HSE06 on r2SCAN geometries run on SiC (space group P63mc), Nb_Si at an a-type edge threading dislocation, 4H polytype, Burgers vector 1/3⟨11-20⟩, line along [0001], glide plane (1-100), lowest core structure found, one defect per 10.1 Å of line (remark: the same calculation in r2SCAN missed its lab check in Si; may not be converged with the cell's size; a better reconstructed core would probably bind less) finished: segregation energy to the dislocation with E_F at VBM + 0.97 eV, sign chosen so that positive means attraction = 3.31 eV, segregation energy to the dislocation with E_F at VBM + 1.89 eV, sign chosen so that positive means attraction = 4.17 eV
r2SCAN on PBEsol geometries run on Mo (space group Im-3m), S occupying an interstitial site at a ⟨100⟩ dislocation of edge character, Burgers vector ⟨100⟩, line along ⟨011⟩, glide plane (011), one defect per 8.9 Å of line (remark: this method missed its lab check in other metals) finished: defect–dislocation binding energy, positive for attraction = 6.23 eV